DFT results

interstitial H in a stack of orthorhombic Hf0.5Zr0.5O2 between TiN(111) electrodes with 5.6 more O per nm², 8.1 Å from the electrode's outer plane at interface 1, in the orthorhombic Hf0.5Zr0.5O2, 6.3×10¹³ per cm²
functional: LAK
remark: one site in one model
number of electrons donated to the metal gate by the defect, Bader partitioning: -0.36
Q_Bader(H): -0.58 e

W on Si's site in a stack of amorphous SiO2 between W(110) electrodes with 1.8 more O per nm², at interface 1, 2.2 Å from the electrode's outer plane, bonded to 4 O, 8.8×10¹³ per cm²
functional: LAK
remark: one site in one model; the defect moves or rebonds away from this site; includes another atom's leaving its site; unstable Bader basins
number of electrons donated to the metal gate by the defect, Bader partitioning: -0.13
Q_Bader(W): 1.91 e